{"compound": "HfZrTaNb₂N₅", "space_group": "#44", "system": "+2.4% [001]/[100] shear strain", "method": "DFT-PBE", "density of states within about 0.2 eV of the Fermi level [states/eV per atom]": 0.388, "energy relative to the unstrained cell [meV/atom]": 4.029, "shear stress [GPa]": 4.877}
{"compound": "SrPbTi2S6", "space_group": "P4/mmm", "method": "DFT-PBEsol", "density of states within about 0.2 eV of the Fermi level [states/eV per atom]": 0.288}
{"compound": "CrMoO₆", "space_group": "#38", "method": "rev-vdW-DF2", "density of states within about 0.2 eV of the Fermi level [states/eV per atom]": 0.136}
{"compound": "PbCuTiO4", "space_group": "I4mm", "method": "PBE+U", "density of states within about 0.2 eV of the Fermi level [states/eV per atom]": 0.140}
{"compound": "Ta₃WMo₃", "space_group": "#160", "system": "(0001) in-plane biaxial strain of -2.25%, no out-of-plane cell relaxation", "method": "DFT-PBEsol", "remark": "doubtful: the k-mesh, or the interpolation on it, may be too coarse", "density of states within about 0.2 eV of the Fermi level [states/eV per atom]": 0.450}
{"compound": "Cu₆Ir₃Pt", "space_group": "#187", "system": "at 8 gigapascals", "method": "PBE+D3(BJ)-ATM", "density of states within about 0.2 eV of the Fermi level [states/eV per atom]": 0.919}
{"compound": "AgCuCd", "space_group": "#74", "method": "DFT-PBEsol", "density of states within about 0.2 eV of the Fermi level [states/eV per atom]": 0.345}
{"compound": "Zr2CoAuIn", "space_group": "Cmmm", "method": "DFT-PBEsol", "remark": "doubtful: the k-mesh, or the interpolation on it, may be too coarse", "density of states within about 0.2 eV of the Fermi level [states/eV per atom]": 0.557}
{"compound": "AuAg₂Sn", "space_group": "#187", "method": "DFT-PBEsol", "density of states within about 0.2 eV of the Fermi level [states/eV per atom]": 0.428, "mean Fermi velocity [10⁵ m/s]": 9.589}
{"compound": "TiCo₃Al₂", "space_group": "#164", "method": "DFT-PBEsol", "density of states within about 0.2 eV of the Fermi level [states/eV per atom]": 0.580, "spin polarisation near the Fermi level [%]": 59.21, "largest spin moment on one atom [μB]": 0.378}
{"compound": "Ta₄GeC₃", "space_group": "#215", "system": "ε = +1.5% along [001], all other strain components zero", "method": "DFT (LDA)", "density of states within about 0.2 eV of the Fermi level [states/eV per atom]": 0.361, "energy relative to the unstrained cell [meV/atom]": 2.759, "uniaxial stress, positive in tension [GPa]": 3.864}
{"compound": "Hf3Zr2N5", "space_group": "C2/m", "system": "-3% uniaxial strain along [100]", "method": "DFT-r2SCAN", "density of states within about 0.2 eV of the Fermi level [states/eV per atom]": 0.303, "energy relative to the unstrained cell [meV/atom]": 11.59, "uniaxial stress, positive in tension [GPa]": -10.73}
{"compound": "PtPd₂NiSi₄", "space_group": "#99", "method": "PW91", "remark": "doubtful: the k-mesh, or the interpolation on it, may be too coarse", "density of states within about 0.2 eV of the Fermi level [states/eV per atom]": 0.267}
{"compound": "AcH₂", "space_group": "#225", "method": "r²SCAN+rVV10", "density of states within about 0.2 eV of the Fermi level [states/eV per atom]": 0.285, "mean Fermi velocity [10⁵ m/s]": 6.010}
{"compound": "PdSnSb₂", "space_group": "#160", "method": "DFT-r2SCAN", "density of states within about 0.2 eV of the Fermi level [states/eV per atom]": 0.386, "mean Fermi velocity [10⁵ m/s]": 7.434}
{"compound": "Fe3Ni", "space_group": "Pm-3m", "system": "on the lattice of Fe3Pt", "method": "DFT-PBEsol", "density of states within about 0.2 eV of the Fermi level [states/eV per atom]": 1.205, "mean Fermi velocity [10⁵ m/s]": 2.560, "spin polarisation near the Fermi level [%]": -75.16, "elastic constant C11 [GPa]": 99.66, "elastic constant C12 [GPa]": 120.4, "elastic constant C44 [GPa]": 37.18}
{"compound": "Pb2NbSnO6", "space_group": "P4/mmm", "method": "r²SCAN+rVV10", "density of states within about 0.2 eV of the Fermi level [states/eV per atom]": 0.374}
{"compound": "NiAl", "space_group": "R-3m", "system": "+3% biaxial strain in the (0001) plane", "method": "DFT-PBEsol", "density of states within about 0.2 eV of the Fermi level [states/eV per atom]": 0.385, "mean Fermi velocity [10⁵ m/s]": 6.663, "energy relative to the unstrained cell [meV/atom]": 18.31, "mean in-plane stress, positive in tension [GPa]": 7.673}
{"compound": "ordered Ga₀.₅Sc₀.₅BN₂", "space_group": "#156", "method": "DFT-PBE", "density of states within about 0.2 eV of the Fermi level [states/eV per atom]": 0.597}
{"compound": "Si5C3Ge2", "space_group": "R3m", "system": "at 1.5 GPa", "method": "AM05", "density of states within about 0.2 eV of the Fermi level [states/eV per atom]": 0.216}
{"compound": "BaPd₂SbBi", "space_group": "#25", "method": "DFT (LDA)", "density of states within about 0.2 eV of the Fermi level [states/eV per atom]": 0.559}
{"compound": "ordered Si₀.₅Ge₀.₂₅Sn₀.₂₅", "space_group": "#156", "system": "-3% uniaxial deformation along [11-20]", "method": "DFT (LDA)", "density of states within about 0.2 eV of the Fermi level [states/eV per atom]": 0.097, "energy relative to the unstrained cell [meV/atom]": 7.309, "uniaxial stress, positive in tension [GPa]": -3.368}
{"compound": "ordered PtSb₀.₅As₀.₅", "space_group": "#187", "system": "(0001) plane strained biaxially by +1%", "method": "DFT-PBE", "remark": "doubtful: the average over energy may be far from the value at the Fermi level itself, and can even change the other way", "density of states within about 0.2 eV of the Fermi level [states/eV per atom]": 0.468}
{"compound": "MgAuZn₂", "space_group": "#225", "method": "DFT-PBE", "density of states within about 0.2 eV of the Fermi level [states/eV per atom]": 0.190, "mean Fermi velocity [10⁵ m/s]": 13.97}
{"compound": "AuCuO₂", "space_group": "#166", "method": "WC", "density of states within about 0.2 eV of the Fermi level [states/eV per atom]": 0.471, "mean Fermi velocity [10⁵ m/s]": 3.339}
{"compound": "SrSn₂Si₂", "space_group": "#164", "system": "ε = +2.25% along [0001], all other strain components zero", "method": "DFT-PBEsol", "remark": "doubtful", "density of states within about 0.2 eV of the Fermi level [states/eV per atom]": 0.275}
{"compound": "SrHfTe6", "system": "sheet, +1% biaxial strain in its plane", "method": "revPBE", "density of states within about 0.2 eV of the Fermi level [states/eV per atom]": 0.386}
{"compound": "ordered W₀.₅Mo₀.₅N", "space_group": "#164", "system": "(0001) plane strained biaxially by +2%", "method": "WC", "density of states within about 0.2 eV of the Fermi level [states/eV per atom]": 0.435, "mean Fermi velocity [10⁵ m/s]": 7.228}
{"compound": "GeTiSSe₃", "space_group": "#156", "system": "at 3 gigapascals", "method": "DFT (LDA)", "density of states within about 0.2 eV of the Fermi level [states/eV per atom]": 0.296}
{"compound": "Ge₃C", "space_group": "#115", "method": "PW91", "density of states within about 0.2 eV of the Fermi level [states/eV per atom]": 0.096}
{"compound": "PtTe", "space_group": "#166", "system": "(0001) plane strained biaxially by +0.5%", "method": "rev-vdW-DF2", "density of states within about 0.2 eV of the Fermi level [states/eV per atom]": 0.490, "mean Fermi velocity [10⁵ m/s]": 7.695, "energy relative to the unstrained cell [meV/atom]": 0.567, "mean in-plane stress, positive in tension [GPa]": 0.732}
{"compound": "purple plague (AuAl₂)", "method": "SCAN", "density of states within about 0.2 eV of the Fermi level [states/eV per atom]": 0.287, "mean Fermi velocity [10⁵ m/s]": 11.44}